amorphous InGaZnO4 with a low mass density of 5.24 g cm⁻³, O atom (neighbours Ga at 1.85 Å (which has 4 O), Ga at 1.85 Å (3 O), In at 2.25 Å (6 O), In at 2.47 Å (6 O); 2.79 Å from the defect) at an O vacancy holding two H (charge 0; as two H on metals; the missing O was bonded to 2 Ga and 1 Zn; nearest metals Ga at 1.9 Å, Zn at 2.1 Å, Ga at 2.2 Å, In at 3.4 Å and Ga at 3.7 Å); r2SCAN ΔSCF (remark: not checked against measurements; a learned potential made the glass); O 1s XPS binding energy shift vs. the mean over O atoms in the defect-free film: 0.09 eV
bare (0001) surface of α-Al2O3, O atom (in C2H3O2; bonded to C, and to Al of the surface) of reacted acetic acid (split into C2H3O2 (on Al) and H (on O)), coverage 0.73 per nm²; PBEsol ΔSCF on r2SCAN+rVV10 geometries (remark: not checked against measurements; other products may be lower); EB(O 1s) − EB(O 1s, O bonded to C in AcOH gas): -0.63 eV
hydroxylated hexagonal La2O3(0001), with 10.0 OH per nm², O atom (in CH3O3S; bonded to S; accepting an H bond from O) of the adsorbed product of the step OH* + MeSO3H → O3SMe* + H2O, coverage 0.83 per nm²; HSE06 ΔSCF on r2SCAN+rVV10 geometries (remark: its lab check passed, but had no case like this; one of several forms of this termination; the surface is metastable, as it has a lower form; the substrate's O line converged slowly; the product may have lower forms; a little less sure, as it converged slowly); O 1s relative binding energy (substrate line set to zero): 4.11 eV
α-cristobalite SiO2(101) with 2.4 OSiMe3 and 2.4 OH per nm², O atom (in a molecule with no bond to the surface; bonded to C; accepting an H bond from O) of intact adsorbed HCOOH, coverage 0.61 per nm²; r2SCAN ΔSCF on r2SCAN+rVV10 geometries (remark: not checked against measurements; one of several forms of this termination; at best metastable, as a reacted form is lower); EB(O 1s) − EB(O 1s, O bonded to C in HCOOH gas): -1.37 eV; initial-state term of ΔEB(O 1s) relative to O attached to C in HCOOH gas: -0.06 eV; final-state contribution to the O 1s core-level shift relative to O bonded to C in gas-phase HCOOH: -1.31 eV
clean Co(0001), O atom (bonded to H and C, and to Co of the surface) of intact adsorbed MeOH, coverage 1.19 per nm²; r2SCAN ΔSCF on r2SCAN+rVV10 geometries (remark: not checked against measurements); core-level O 1s binding-energy shift (relative to O bonded to H and C in gaseous MeOH, after adding the adsorbate-free surface's work function): -0.96 eV; initial-state part of the O 1s shift (relative to O bonded to H and C in gaseous MeOH, after adding the adsorbate-free surface's work function): 2.31 eV; final-state (screening) part of the O 1s shift (relative to O bonded to H and C in gaseous MeOH, after adding the adsorbate-free surface's work function): -3.27 eV
amorphous HfO2 with a surface OH density of 6.7 nm⁻², O atom (bonded to C and Hf, and to Hf of the surface; accepting an H bond from O; one of 3 alike) of intact adsorbed Hf(OMe)4, coverage 0.84 per nm²; HSE06 ΔSCF on r2SCAN+rVV10 geometries (remark: not checked against measurements; one small patch, and a learned potential made the glass); O 1s BE shift (ref. O bound to C and Hf in Hf(OMe)4 vapor): -1.06 eV
beta-Ga2O3 in C2/m, C on O's site next to interstitial H, charge -1, on the O site with 3 Ga at 1.84 to 1.94 Å, atom: O with 4 Ga at 1.83 to 2.19 Å, 2.8 Å from the defect; r2SCAN ΔSCF (remark: such values missed their lab check); O 1s XPS chemical shift vs. the equivalent site in the defect-free crystal: -0.90 eV; O 1s core-level binding energy shift relative to the average over O sites in the perfect crystal: -0.80 eV; O 1s BE shift due to initial-state effects, relative to the same lattice site in the pristine bulk: -0.86 eV; final-state contribution to the O 1s core-level shift relative to the same site in the perfect crystal: -0.04 eV
a-InGaZnO (In:Ga:Zn = 2:3:1), hydroxyl's O at interstitial H (charge +1); r2SCAN ΔSCF (remark: a learned potential made the glass; without the cell's charged background, about 0.2 eV higher per unit of positive charge; some sites include a lasting rearrangement of the glass); ΔEB(O 1s) relative to the O average in the defect-free film (mean of 8 sites): 1.59 eV; O 1s chemical shift with respect to the average O 1s binding energy in the defect-free film, lowest of 8 sites: 1.06 eV; O 1s binding energy minus its mean over O atoms in the defect-free film, highest of 8 sites: 2.09 eV
SiO2 on (110)-oriented Si, O atom (bonded to 2 Si at 1.61 Å with an angle of 142°; 4.1 Å from the defect's centre; 3.6 Å into the amorphous SiO2 from the interface) at a Si dangling bond (backed by three O) (charge 0; spin moment 1 μB; 4.3 Å into the amorphous SiO2 from the interface) in a stack; r2SCAN ΔSCF on HSE06 geometries (remark: atoms' shifts narrowly missed their lab check; one small model of the interface; the mean of any spin-split line); defect-induced shift in the O 1s binding energy of the same atom: 0.00 eV
amorphous In-Ga-Zn oxide (In:Ga:Zn = 1:1:4), O atom (of a hydroxyl; neighbours Zn at 2.00 Å (which has 4 O), Zn at 2.03 Å (4 O), Zn at 2.08 Å (6 O); H at 1.002 Å; 1.0 Å from the defect) at interstitial H (charge +1; as a hydroxyl; nearest metals Zn at 2.4 Å, Zn at 2.4 Å, Zn at 2.5 Å, Zn at 2.7 Å and Zn at 2.8 Å); HSE06 ΔSCF on r2SCAN geometries (remark: a learned potential made the glass; without the cell's charged background, about 0.2 eV higher per unit of positive charge); O 1s XPS binding energy shift vs. the mean over O atoms in the defect-free film: 0.86 eV
Al2O3/Al0.25Ga0.75N(0001) stack, O atom (bonded to 3 Al at 1.73 to 1.89 Å; 2.7 Å from the defect's centre; 5.2 Å into the amorphous Al2O3 from the interface at the Ga face (0001) of Al0.25Ga0.75N) at an O vacancy (charge +2; 3.2 Å into the amorphous Al2O3 from the interface at the N face (000-1) of Al0.25Ga0.75N) in a stack; HSE06 ΔSCF (remark: atoms' shifts narrowly missed their lab check; one small model of the interface; the glass has partly ordered; includes a wider rearrangement of the stack; atoms move off their sites); defect-induced shift in the O 1s binding energy of the same atom: 1.37 eV
HfO2/SiO2 gate stack on Si0.75Ge0.25(001) biaxially strained to Si, O atom (bonded to 2 Si at 1.61 to 1.65 Å with an angle of 148°; 2.2 Å from the defect's centre; 1.1 Å into the amorphous SiO2 from the Si0.75Ge0.25/SiO2 interface at the channel's upper face) at an O vacancy (charge 0; at the Si0.75Ge0.25/SiO2 interface at the channel's upper face) in a stack; PBEsol ΔSCF on HSE06 geometries (remark: atoms' shifts narrowly missed their lab check; one small model of the interface; the alloy is an ordered stand-in); O 1s XPS chemical shift from the mean line inside the amorphous SiO2 on the top face of the channel in the defect-free stack: -0.60 eV; initial-state part of the O 1s shift (relative to the mean line inside the amorphous SiO2 on the channel's upper face without the defect): 0.03 eV; final-state (screening) part of the O 1s shift (relative to the mean line inside the amorphous SiO2 on the channel's upper face without the defect): -0.63 eV
a-InGaZnO (In:Ga:Zn = 3:1:2), O atom (neighbours Zn at 1.83 Å (which has 3 O), Ga at 1.93 Å (5 O), In at 2.07 Å (5 O); 2.55 Å from the defect) at interstitial H (charge -1; as H on metal; nearest metals Zn at 1.7 Å, Ga at 1.8 Å, In at 2.6 Å, Ga at 3.2 Å and Zn at 3.2 Å); LAK ΔSCF on r2SCAN geometries (remark: not checked against measurements; a learned potential made the glass; usually not the lowest form at this charge; without the cell's charged background, about 0.2 eV higher per unit of positive charge); O 1s XPS binding energy shift vs. the mean over O atoms in the defect-free film: -0.68 eV
(2×1)-reconstructed Si(100) surface with one Si–NH2 and one Si–H per dimer, all Si–NH2 on the same side of the row, O atom (in CO; bonded to C; accepting an H bond from N) of reacted CO (turned into CH2NO (with NH2 from the slab, on Si)), coverage 0.85 per nm²; r2SCAN ΔSCF on r2SCAN+rVV10 geometries (remark: not checked against measurements; other products may be lower; less sure, as electrons probably drifted into a level that the hole pulls down); EB(O 1s) − EB(O 1s, O bonded to C in CO gas): -7.69 eV; final-state contribution to the O 1s core-level shift relative to O bonded to C in gas-phase CO: -3.91 eV
model 3 of the polar SiO2/4H-SiC interfaces, O atom (bonded to 2 Si at 1.59 to 1.60 Å with an angle of 162°; 3.4 Å from the defect's centre; 1.9 Å into the amorphous SiO2 from the interface at the C face (000-1) of 4H-SiC) at a C dangling bond (backed by three Si) with added F (charge 0; at the interface at the C face (000-1) of 4H-SiC) in a stack; HSE06 ΔSCF (remark: atoms' shifts narrowly missed their lab check; one small model of the interface); ΔBE(O 1s) vs. the interior mean of defect-free amorphous SiO2: -0.34 eV
a-Al2O3-coated a-InGaZn4O7, O atom (bonded to 1 H at 0.97 Å, 1 Al at 1.80 Å and 1 Zn at 2.01 Å; bonded to the added H; 0.1 Å into the amorphous InGaZn4O7 from the interface) at C on O's site with added H (charge 0; spin moment 1 μB; 1.4 Å into the amorphous InGaZn4O7 from the interface) in a stack; r2SCAN ΔSCF on HSE06 geometries (remark: atoms' shifts narrowly missed their lab check; one small model of the interface; the mean of any spin-split line; includes a wider rearrangement of the stack; a lower structure may be missing); defect-induced shift in the O 1s binding energy of the same atom: 1.99 eV
a-InGaZnO (In:Ga:Zn = 2:1:3), O atom (neighbours Ga at 1.88 Å (which has 5 O), Zn at 2.02 Å (5 O), In at 2.21 Å (6 O), In at 2.38 Å (4 O); 3.44 Å from the defect) at an O vacancy (charge 0; the missing O was bonded to 1 In, 1 Ga and 2 Zn; nearest metals Zn at 1.7 Å, In at 1.7 Å, Ga at 2.0 Å, Zn at 2.4 Å and Zn at 3.5 Å); LAK ΔSCF on r2SCAN geometries (remark: not checked against measurements; a learned potential made the glass; it may ionize in a larger cell; includes a lasting rearrangement of the glass); O 1s XPS binding energy shift vs. the mean over O atoms in the defect-free film: -0.42 eV
amorphous HfO2 between TiN(001) electrodes, O atom (bonded to 3 Hf at 2.06 to 2.07 Å; 4.1 Å into the amorphous HfO2 from the electrode's outer plane) in a stack; LAK ΔSCF on r2SCAN geometries (remark: atoms' shifts narrowly missed their lab check; one small model of the interface; the stack has a lower, rebuilt form; the shift's zero is unsure by a few tenths of an eV); O 1s core-level shift with respect to the mean binding energy in a-HfO2 3–5.5 Å from the metal: -0.08 eV